Computed values

Calculations on a neutral Hf interstitial in Hf5Ga2C3 (space group P-1) (30-atom cell) with DFT-HSE06 yield a near-Fermi-level density of states (DOS, window half-width ≈ 0.4 eV) of 0.196 states/eV per atom.

Calculations on palladium incorporated on the silicon sublattice (PdSi) (site 1 of 2) in alpha-silicon nitride (space group P31c) (1-in-12 replacement) with DFT-r2SCAN yield a substitution energy E<sub>sub</sub> of 8.32 eV.

Calculations on titanium incorporated on the gallium sublattice (TiGa) in 2H-copper gallium oxide (1-in-8 replacement) with DFT-PBEsol yield a substitution energy E<sub>sub</sub> of -1.88 eV.

With N12, we obtain for the yttrium rhodium aluminum germanide Y<sub>2</sub>RhAl<sub>4</sub>Ge<sub>2</sub> (space group I4/mmm) (remark: doubtful: it includes the strain energy of another functional's geometry) a ΔE<sub>f</sub> of -0.77 eV per atom.

With DFT-r2SCAN, we obtain for the (101) face of Sr<sub>2</sub>Cu intermetallic (space group I4/mcm) (thickness t = 10.3 Å) a workfunction of 2.53 eV.

With DFT-r2SCAN, we obtain for lead incorporated on the antimony sublattice (PbSb) in barium strontium silver antimonide BaSrAgSb (space group F-43m) (1-in-8 replacement) a unit-cell edge length a of 8.141 angstrom, an avg. dopant–NN distance (8 neighbors) of 3.556 angstrom and a relative change in mean atomic volume of 0.027 %.

With DFT-PBEsol, we obtain for nickel incorporated on the hafnium sublattice (NiHf) (4-fold site) in hafnium silicide Hf<sub>3</sub>Si<sub>2</sub> (space group P4/mbm) (1-in-18 replacement) a substitution energy E<sub>sub</sub> of 1.43 eV.

Calculations on In substituting for Ag in Ag2O3 (space group Fdd2) (1 in 12) with BLYP yield a substitution energy E<sub>sub</sub> of -3.40 eV.

With DFT-r2SCAN, we obtain for the (110) face of MgScHfFe intermetallic (space group P4mm) (thickness t = 6.5 Å) (remark: doubtful) a near-Fermi-level density of states (DOS, window half-width ≈ 0.2 eV) of 0.858 states/eV per atom.

Calculations on the (010) face of Ni<sub>7</sub>Zn<sub>3</sub> intermetallic (space group C2/m) (thickness t = 5.4 Å) with DFT-PBEsol yield a near-Fermi-level density of states (DOS, window half-width ≈ 0.2 eV) of 1.200 states/eV per atom, a DOS spin polarization near E<sub>F</sub> of -54.73 % and a highest spin moment of any atom of 0.588 Bohr magnetons.

Calculations on the (010) face of Ti<sub>6</sub>MoCo<sub>5</sub> intermetallic (space group Cmmm) (thickness t = 12.5 Å) with r2SCAN+rVV10 yield a workfunction of 4.45 eV.

Calculations on aluminum incorporated on the zinc sublattice (AlZn) (site 1 of 2) in MgTiRh<sub>4</sub>Zn<sub>2</sub> intermetallic (space group P4/mmm) (1-in-8 replacement) with WC yield a near-Fermi-level density of states (DOS, window half-width ≈ 0.4 eV) of 0.379 states/eV per atom.